First-principles data

CH₃C(CH₂)(CH₃)NH₂* → CH₃C(CH)(CH₃)NH₂* + H* on W(110); r2SCAN+rVV10//rev-vdW-DF2 (remark: the same calculation in rev-vdW-DF2 missed its lab check); barrier height from the adsorbed reactant to the transition state: 0.46 eV
amorphous InGaZnO_x (In/Ga/Zn molar ratio 2/1/2), Zn atom (bonded to 4 O; 3.55 Å from the defect) at an O vacancy holding two H (charge +2; as one H on metal and a hydroxyl; the missing O was bonded to 3 In and 1 Zn; nearest metals Zn at 1.9 Å, In at 2.1 Å, In at 2.2 Å, Ga at 3.7 Å and In at 3.8 Å); LAK on r2SCAN geometries (remark: such values missed their lab check; a learned potential made the glass; the sign means little, as η is near 1); ⁶⁷Zn NMR quadrupolar coupling parameter C_Q: 19.1 MHz